Relaxed structures from a DFT study of TaI5 adsorbed on Si-terminated TaSi2(10-12) precovered with 3.9 N(CH3)2 per nm²

They can include metastable forms and reference structures, such as a clean host or a free molecule. Learned potentials proposed many of the starting structures, and made any amorphous part.

A slab (C12H36I5N6Si60Ta28), relaxed in rev-vdW-DF2 with the first 45 atoms held:
147
Lattice="14.3049 0 0 -4.6427 10.6756 0 0 0 25" pbc="T T F"
Si 10.787 1.638 6
Si 6.519 2.264 6.038
Si -0.298 5.197 6
Si 9.74 5.822 6.038
Si 2.923 8.755 6
Si -1.344 9.381 6.038
Si 13.721 0.529 6.488
Si 2.636 4.087 6.488
Si 5.857 7.646 6.488
Ta 8.317 0.564 6.88
Si 4.068 1.101 6.86
Ta 11.538 4.123 6.88
Si 7.289 4.66 6.86
Ta 0.454 7.681 6.88
Si 10.509 8.218 6.86
Ta 0.257 3.004 7.31
Ta 3.478 6.563 7.31
Ta 6.698 10.121 7.31
Ta 1.67 0.107 7.74
Ta 4.891 3.665 7.74
Ta 8.112 7.224 7.74
Si 9.069 3.049 7.759
Si -2.015 6.607 7.759
Si 1.205 10.166 7.759
Si 12.182 1.921 8.132
Si 1.098 5.48 8.132
Si 4.319 9.038 8.132
Si 6.761 2.045 8.581
Si 2.493 2.671 8.62
Si 9.981 5.604 8.581
Si 5.714 6.229 8.62
Si -1.103 9.162 8.581
Si 8.935 9.788 8.62
Si 9.695 0.936 9.069
Si -1.389 4.494 9.069
Si 1.831 8.053 9.069
Si 0.042 1.508 9.442
Si 3.263 5.067 9.442
Si 6.483 8.625 9.442
Ta 4.291 0.971 9.461
Ta 7.512 4.53 9.461
Ta 10.733 8.088 9.461
Ta 10.536 3.411 9.891
Ta -0.548 6.97 9.891
Ta 2.672 10.528 9.891
Ta 11.94 0.514 10.255
Si 5.05 3.445 10.317
Ta 0.868 4.085 10.282
Si 8.282 7.006 10.335
Ta 4.093 7.635 10.288
Si -2.817 10.557 10.341
Si 8.169 2.324 10.692
Si 11.387 5.892 10.691
Si 0.313 9.431 10.705
Si 12.788 3.103 11.132
Si 2.655 2.459 11.235
Si 1.694 6.634 11.181
Si 4.904 10.208 11.167
Si 5.883 5.992 11.259
Si 9.096 9.548 11.254
Si 5.714 1.359 11.686
Si 8.853 4.918 11.764
Si -2.203 8.449 11.836
Ta 0.228 1.412 12.006
Ta 3.485 4.969 11.985
Ta 6.685 8.533 12.004
Si 10.438 1.825 12.12
Si -0.731 5.449 12.237
Si 2.532 9.017 12.165
Ta 3.354 0.267 12.423
Ta 6.575 3.78 12.421
Ta 9.772 7.321 12.451
Ta 11.14 4.419 12.736
Ta 0.112 7.954 12.807
Si 12.207 0.227 12.857
Ta 7.968 0.844 12.869
Si 1.054 3.88 12.906
Si 4.289 7.486 12.902
Si 4.166 2.73 13.114
Si 7.335 6.326 13.17
Si -3.572 9.988 13.233
Si 8.995 3.119 13.513
Si 0.948 10.336 13.477
Si 12.687 2.582 13.748
Si -2.217 6.694 13.804
Si 5.151 9.887 13.843
Si 1.778 6.107 13.853
N 6.807 5.148 14.492
N -2.301 10.511 14.529
H 4.7 5.509 14.577
N 6.638 0.32 14.813
H 1.359 1.716 14.762
H 5.91 2.301 14.995
H -1.129 8.777 14.965
H 2.893 3.664 15.111
H 8.853 5.009 15.132
C 5.531 5.224 15.228
H 2.761 9.049 15.2
C 2.004 1.037 15.333
H 6.44 7.774 15.347
I 9.488 8.101 15.256
H 13.783 0.448 15.416
N 12.472 2.083 15.407
C -1.569 9.661 15.447
C 7.835 4.944 15.541
N 2.314 5.656 15.474
N 5.473 9.621 15.549
C 6.207 1.463 15.637
H 2.944 1.56 15.571
H 5.319 4.23 15.65
C 2.24 9.855 15.727
H 11.219 3.733 15.757
C 2.592 4.315 15.945
H 7.707 3.958 16.017
H -0.77 10.216 15.965
C 13.179 1.039 16.114
H 5.599 5.936 16.064
C 6.11 8.463 16.134
H 1.284 9.477 16.127
H 9.238 0.758 16.164
H 1.511 0.74 16.272
H 5.362 1.188 16.297
H 7.049 1.784 16.273
C 11.535 2.806 16.252
H 7.727 5.719 16.319
H 1.762 7.501 16.325
H -2.268 9.383 16.295
H 1.711 3.855 16.438
I -0.701 5.343 16.406
H 10.629 2.219 16.453
C 2.431 6.658 16.523
H 12.485 0.347 16.617
H 3.469 7.038 16.612
H 2.836 10.181 16.583
C 5.132 10.573 16.587
H 3.41 4.323 16.686
H 6.988 8.749 16.743
Ta -2.541 7.268 16.787
H 5.409 7.933 16.809
H -0.466 1.459 16.896
H 10.679 0.26 17.103
H 12 3.059 17.222
H 4.512 10.098 17.372
H 2.134 6.239 17.498
I 10.247 5.486 18.111
I -0.531 8.302 18.431
I 10.272 9.204 18.418
